Calculated properties

Formula & Space group & Functional & Volume [Å³ per atom] \\
\hline
BeZnSnAs2Po & P3m1, No. 156 & r²SCAN+rVV10 & 24.9 \\
Mn6Cu3Ga & P4mm, No. 99 & DFT-r2SCAN & 13.5 \\